Simulation summary

compound	space group	system	method	remark	result
cubic Nb	Im-3m	Zn substituting for Nb at the unstable stacking fault for 1/2[1-11] slip on (110)	r²SCAN	not checked against measurements	segregation energy (on the site nearest the fault plane, negative if bound) -0.028 eV; change in the fault energy per 1% of sites (estimated for a dilute random solution) 3.1 mJ/m²
single Zn-for-Ni substitution 0.5 Å under the mixed Ni–Si termination of NiSi(111)	-	unit cell with b < a < c	rev-vdW-DF2	-	height of Zn above the clean surface's top atoms -0.27 Å; displacement of Zn from the lattice site 0.38 Å; distance from Zn to the nearest Si 2.50 Å; distance from Zn to the nearest Ni 2.51 Å; Bader charge of Zn 0.21 e; largest displacement of a host atom 1.12 Å
gas-phase reaction Hf(NEtMe)4 + H2O → Hf(NEtMe)3(OH) + HNEtMe	-	-	ωB97M-V//PBE0-D3(BJ)	not checked against measurements; the reactants first form a complex; the barrier from the reactants' complex may be much higher	activation enthalpy at 298 K (one step, from separated reactants) -20.2 kJ/mol; Gibbs energy of activation at 298 K and 1 bar (one step, from separated reactants) 29 kJ/mol; Gibbs energy of activation at 500 K and 1 bar (one step, from separated reactants) 62 kJ/mol; Gibbs energy of activation at 700 K and 1 bar (one step, from separated reactants) 94 kJ/mol
InGaZnO4	P2/m	Ir on Ga's site, Ga and Zn ordered in rows, charge +3, spin 1/2, about Cs symmetry, nucleus: In with 6 O at 2.12 to 2.31 Å, 3.71 Å from the atom with the most spin, mean of 2 alike	HSE	the isotropic part lacks core polarization	isotropic ¹¹⁵In hyperfine coupling a -41.9 MHz; axial ¹¹⁵In hyperfine coupling b (A∥ = a + 2b) 2.34 MHz